| crystal | symmetry | case | method | remark | result | experiment |
|---|---|---|---|---|---|---|
| the aqueous cleavage of the Si-N bond of Si(OH)3-NHSiH3 (a cluster model of silicon nitride) by HF with HCl | - | 3 further explicit waters, etchant at 1 mol/L, its parts already together, associative path | ωB97M-V/C-PCM//B3LYP-D4 | this method missed its lab check; the change with temperature is unreliable; ωB97M-V's Si-N barriers are far below those from measured etch rates | base-10 logarithm of the per-bond Eyring rate in s⁻¹ at 80 °C and a pre-associated etchant concentration of 1 mol L⁻¹ 8.8 | - |
| TiSi2 | Fddd | (113)-oriented surface, outer planes as cut: Si/Si/Si/Ti at depths of 0.0/0.2/0.8/1.0 Å, axes: 4.8 × 8.3 × 8.5 Å | r2SCAN+rVV10//rev-vdW-DF2 | not checked against measurements | WF 4.80 eV | TiSi2 (Fddd): work function 4 eV (approximate mid-value of reported values) |
| low-density amorphous structure of InGaZnO4 at 5.24 grams per cubic centimetre | - | O atom (bonded to 1 In and 2 Ga; 2.84 Å from the defect) at an O vacancy holding one H (charge -1; as H on metal; the missing O was bonded to 2 Ga and 1 Zn; nearest metals Ga at 1.7 Å, Ga at 1.8 Å, Zn at 3.1 Å, Zn at 3.3 Å and In at 3.4 Å) | LAK on r2SCAN geometries | such values missed their lab check; a learned potential made the glass; metals trap two of the electrons, and in HSE06 such forms are almost never as stable as charge +1 | ¹⁷O QCC (C_Q) 4.11 MHz | - |
| Cl-terminated Si(111) | - | reaction GeH4(g) + Cl* → H* + GeH3Cl(g) (exchange with a surface group; the two bonds swap partners) at a surface Si atom, periodic surface cell, 1.15 nm² | HSE06-D3(BJ)//r2SCAN+rVV10 with a ωB97M-V cluster correction | not checked against measurements | adsorption energy prior to reaction, negative for binding -0.18 eV; energy of reaction between isolated reactants and isolated products 0.24 eV; reaction energy excluding product desorption (separated reactants to adsorbed products) -0.05 eV; desorption energy E_des (gaseous product) 0.30 eV | - |
| substitutional Br impurity at a lattice site 2.1 Å beneath the (111) surface of Cu | - | - | rev-vdW-DF2 | this method missed its lab check on pure metals | formation energy of substitutional Br on the Cu site relative to HBr(g) − 1/2 H2(g) and Cu(s) 2.04 eV; E_seg (vs. equivalent site 4.1 Å deep, negative when this site is preferred) -0.15 eV | - |
| monoclinic HfO2 | P21/c | C(O), O site type: 4 × Hf at mean 2.20 Å, spin polarization 0 μB at q = 0 and 1 μB at q = -1 | r²SCAN | one charge is never the lowest (negative U); the spin is unsure; a lower electronic state was found; the carrier changes its orbital on the way; one vibration describes it poorly; from an extrapolated curve; such barriers missed their lab check, and real ones can be far lower | classical electron capture barrier at charge 0 from the configuration coordinate diagram 0.05 eV | - |
| an O vacancy holding one H in amorphous In-Ga oxide (In:Ga = 1:2) | - | charge +1, with H bonded to Ga at 1.62 Å, In at 2.11 Å, In at 2.44 Å, and 2.58 Å from the nearest O | r²SCAN | a learned potential made the glass; this method's wavenumbers just missed their lab check | highest harmonic vibrational frequency of H 1714 cm⁻¹; Bader atomic charge of H -0.47 e | - |
| monoclinic ZrO2 | - | H(i)–H(i) pair, charge 0, C1 symmetry, local vibrational mode: the highest of 4, mainly a stretch of H-H | r²SCAN | - | harmonic isotopic wavenumber shift for H → D substitution at both H sites of the defect -1245.6 cm⁻¹; harmonic isotopic frequency ratio ω_H/ωD (D substituted at both H sites of the defect) 1.414 | - |
| bare RuAl (110) substrate | - | N atom (bonded to 3 F, and to Ru of the surface) of intact adsorbed NF3, surface coverage 1.00 nm⁻² | RPBE ΔSCF on r2SCAN+rVV10 geometries | not checked against measurements; at best metastable, as a reacted form is lower | N 1s binding energy shift relative to N bonded to 3 F in gas-phase NF3, with the work function of the adsorbate-free surface added -5.48 eV | - |
| amorphous Al2O3 with 7.2 OH per nm² | - | reaction [C5HF6O2]* + MoO2Cl2 → Cl* + [C5HF6O2]MoO2Cl at a full inhibitor layer of hexafluoroacetylacetone (enol) (bound by Hhfac + OH* → C5HO2F6* + H2O; 2.7 per nm²), less one molecule per cell,, 1.11 nm² cell, gas at 10 Pa | transition-state theory on rev-vdW-DF2//r2SCAN+rVV10 | not checked against measurements; from a constrained structure, not a true saddle; one patch of a glass that a learned potential made; the constraint may raise the top; the products lie above the transition state; the slab has a lower form; with estimated vibrations | log10 of the first-order rate constant for reaction of the adsorbed species, in s⁻¹, at 400 °C 2.6 | - |
| two-atom system of uncharged Ni and Hf in free space | - | lowest-energy electronic solution found, interaction potential in units of the bare nucleus–nucleus Coulomb energy | scalar-relativistic r2SCAN | not checked against measurements | screening function χ at an internuclear separation of 0.7 Å 0.0168; screening function χ at an internuclear separation of 0.8 Å 0.0106; screening function χ at an internuclear separation of 0.9 Å 0.00681 | - |
| gas-phase dissociation CF2=CFCH=CH2⁺ → CH2CCFCF2 + H⁺ | - | parent molecule: 1,1,2-trifluoro-1,3-butadiene | ωB97M-V//ωB97X-D3(BJ) | not checked against measurements | energy of dissociation at 0 K 9.15 eV | - |
| 2H-MoSe2:Ta (P63/mmc, [Ta] = 6.7×10²⁰ cm⁻³, 4.17% of Mo sites) | - | layered bulk crystal, periodic neutral dopants, pristine r2SCAN+rVV10 cell, no SOC | r2SCAN on r2SCAN+rVV10 geometries | the same calculation in HSE06 missed its lab check; the sampled k-points may miss some valleys | hole optical mass in the jellium-doped pure host at equal carrier density 1.00 m_e; unscreened plasma energy of the pristine host with as many holes and a uniform compensating background charge 0.961 eV | - |
| the aqueous cleavage of the Ta-O bond of TaO(OH)2-OTaO(OH)2 (a cluster model of Ta2O5) by acid hydrolysis with H3O⁺ | - | no further explicit waters, etchant at 1 mol/L, hydrolysis | ωB97M-V/SMD//B3LYP-D4 | this method missed its lab check; the metal has fewer neighbors than in many solids, so may react far more easily than its film; the metal may hold too few waters; with so few waters the separated reactants lie too high, so the etchant seems too reactive; ωB97M-V's barriers on metals are below measured ones; forms with a further bridge, which can be much lower, were left out | free energy of activation ΔG_act (25 °C, max. rise from reactants or any prior minimum) 59.3 kJ mol⁻¹; decadic logarithm of the Eyring–Polanyi rate per bond in s⁻¹ at 25 °C with etchant at 1 mol dm⁻³ 2.4 | - |
| gas-phase dissociative ionization e⁻ + SeMe(NCO) → SeMe + NCO⁺ + 2 e⁻ | - | - | CCSD(T)//ωB97X-D3(BJ) | not checked against measurements | thermochemical threshold Eth(0 K) 14.30 eV | - |
| adatom of O on free-standing monolayer ZrNCl (β) | - | - | rev-vdW-DF2 | the same atoms are lower as another defect; one charge is never the lowest in HSE06 (negative U); such values missed their lab check | acceptor ionization energy (-/0) 2.03 eV; (-/0) CTL below the CBM -0.12 eV; (0/-1) charge transition level relative to the vacuum level -4.84 eV | - |
| H interstitial in 3:2:1 (In:Ga:Zn) amorphous In-Ga-Zn oxide | - | mean across samples | DD-PBE0 | a learned potential made the glass; not checked against measurements; some of its traps are shallow in r2SCAN, and may ionise in a larger cell | +1/-1 transition level depth below the conduction band edge, from the global-minimum site of each charge state -0.25 eV | - |
| gaseous RuH2(CO)4⁻ | - | doublet, anion of: tetracarbonyldihydridoruthenium | ωB97X-D3(BJ) | - | zero-point vibrational energy 1.259 eV | - |
| Mg3Hg | P63/mmc | r2SCAN-relaxed structure | HSE06 + Boltzmann transport with a constant mean free path | the same calculation in r2SCAN missed its lab check | apparent carrier concentration from the magnitude of the mean Hall coefficient at 295 K 1.19 ×10²² cm⁻³; carrier Hall mobility normalised to a mean free path of 1 nm at 295 K 2.64 cm2/V·s | - |
| 4H-SiC | - | Mg(Si), 2a site, CN = 4 (C), d_avg = 1.88 Å | r2SCAN with HSE06 band edges | a lower state may be missing; a further charge may be stable | most positive stable charge state 0.00 e; minimum stable charge q_min -2 e | - |
| SrZrO3 (perovskite) | - | (111) film at 0% biaxial strain, space group Pnma, pseudocubic axes a ≤ b ≤ c, single domain at 0 K and fixed strain | GGA-PBEsol | not checked against measurements | lowest principal static dielectric constant 34.9; intermediate principal component of the diagonalized static dielectric tensor 38.1; static dielectric constant κ along the highest-permittivity principal axis 39.7 | - |
| one extra H2O molecule (intact or dissociated into two OH groups) in amorphous In-Ga-Zn-O (In:Ga:Zn = 3:1:2) | - | at a site beside a void where it rests at charge 0 as two hydroxyls, with O bonded to Ga at 1.86 Å, Zn at 2.02 Å, and O bonded to In at 2.11 Å, In at 2.33 Å | HSE | a learned potential made the glass; not checked against measurements, and a related check on crystals missed; one site in one model | dissociation energy ΔE_diss (intact molecule → two hydroxyls) -0.73 eV | - |
| the reaction CH3C(CH2)C(CH3)CHO* + O* → CH3C(CH)C(CH3)CHO* + OH* on Ru(10-15) | - | - | harmonic transition-state theory on rev-vdW-DF2 | this method missed its lab check on barriers | log10 of the forward rate constant in site⁻¹ s⁻¹ at 200 °C and unit coverages -6.1; log10 of the forward rate constant in site⁻¹ s⁻¹ at 300 °C and unit coverages -2.7; log10 of the forward rate constant in site⁻¹ s⁻¹ at 400 °C and unit coverages -0.3; base-10 logarithm of the per-site reverse rate constant in s⁻¹ at 300 °C and unit coverages 2.5 | - |
| SiFN(CH3)2/RuSi(110) (CsCl-type, Ru/Si-terminated) | - | - | rev-vdW-DF2 | - | adsorbate net charge from Bader charge analysis 0.07 e; ΔWF on adsorption, 0.97 nm² per adsorbate -0.70 eV; highest harmonic wavenumber of the adsorbate 3026 cm⁻¹ | - |
| wurtzite AlN doped with 16.7% La on the cation sites | - | zero stress, one Al40La8N48 special quasirandom structure (SQS), single-domain | r²SCAN | the same calculation in r2SCAN+rVV10 missed its lab check | d33 5.4 pm/V; d31 -2.7 pm/V; d15 -6.8 pm/V; film piezoelectric modulus d33,f under substrate clamping, along c 3.62 pm/V | - |
| (0001) GaN capped with Al2SiO5 | - | mean line of the regular Si atoms inside the amorphous Al2SiO5 in a stack | HSE06 ΔSCF | one small model of the interface | Si 2p binding energy relative to the GaN VBM, calibrated to one measured peak 100.52 eV | - |
| a-SiO2 with an OH site density of 4.1 sites/nm² | - | reaction O-H* + MoO2Cl2 → O-MoO2Cl* + HCl at a full inhibitor layer of butylphosphonic acid (bound by BuPO3H2 + OH* → PC4H10O3* + H2O; 3.4 per nm²), less one molecule per cell,, simulation cell cross-section 1.45 nm² | optB88-vdW//r2SCAN+rVV10 | not checked against measurements; an unconfirmed saddle; one patch of a glass that a learned potential made; the slab has a lower form | energy of the transition state with respect to the separated reactants -0.22 eV; activation energy from the adsorbed state 1.11 eV | - |
| Cu2O | Pn-3m | V(O)–H(i) pair, charge +1, D2d but nearly Td symmetry | r²SCAN | the H fills the vacancy | mean H–Cu distance over 4 neighbors of the defect H atom in a 72-site cell with one k-point 1.629 Å; total magnetic moment (spin contribution) 0 μB | - |
| gas-phase reaction BiH2(CF3) → BiH2 + CF3 | - | - | ωB97M-V//PBE0-D3(BJ) | not checked against measurements | bond dissociation energy at 298 K (as an enthalpy) 206.5 kJ mol⁻¹; ΔrG (298 K, 1 bar) 160 kJ mol⁻¹; ΔrG (500 K, 1 bar) 128 kJ mol⁻¹; ΔrG (700 K, 1 bar) 97 kJ mol⁻¹ | - |
| zinc blende Al0.75Sc0.25N with Ga on 25% of the cation sites | - | stress-free, one quasi-random Al24Sc12Ga12N48 cell | LDA | - | a lattice parameter 4.486 Å | - |
| two-atom system of uncharged Mo and Cd in free space | - | lowest-energy electronic solution found, interaction potential in units of the bare nucleus–nucleus Coulomb energy | scalar-relativistic r2SCAN | not checked against measurements | screening function χ at an internuclear separation of 0.35 Å 0.0974; screening function χ at an internuclear separation of 0.4 Å 0.0765; screening function χ at an internuclear separation of 0.45 Å 0.0612; screening function χ at an internuclear separation of 0.5 Å 0.0501; screening function χ at an internuclear separation of 0.6 Å 0.0345; screening function χ at an internuclear separation of 0.7 Å 0.0237 | - |
| aqueous cleavage of the Si-H bond of Si(SiH3)(PH2)(OH)-H (a cluster model of silicon with phosphorus) by F⁻ | - | 1 M etchant, 3 more waters treated explicitly, associative channel | r2SCAN-D4/SMD//B3LYP-D4 | this method missed its lab check; the change with temperature is unreliable; rough, as its top isn't a saddle | decadic logarithm of the Eyring–Polanyi rate per bond in s⁻¹ at 80 °C with etchant at 1 mol dm⁻³ 0.6 | - |